Calculations on polar orthorhombic (Pca21) Hf0.5Zr0.5O2 with Mg on 9.38% of the cation sites and compensating vacancies on 4.69% of the O sites (stress-free, one quasi-random Zr15Hf14Mg3O61 cell) with HSE06 (remark: not checked against measurements) yield an average high-frequency dielectric constant ε_∞ of 4.36.

With PBEsol, we obtain for Y/Nb co-substituted Pca2₁ ZrO2 (Y on 6.25% of cation sites, Nb on 6.25% of cation sites) (fully relaxed Zr28Y2Nb2O64 supercell, one special quasi-random structure) (remark: not checked against measurements) an average high-frequency dielectric constant ε_∞ of 5.56.